Calculated properties

HSE06 on r2SCAN geometries predicts that an O atom (bonded to 1 In and 3 Zn at 1.95 to 2.18 Å) in low-density amorphous InGaZnO4 (5.53 g/cm³) (pristine structure from quench run 1) (remark: such values missed their lab check; a learned potential made the glass) has a NQCC C_Q for ¹⁷O of 2.63 MHz.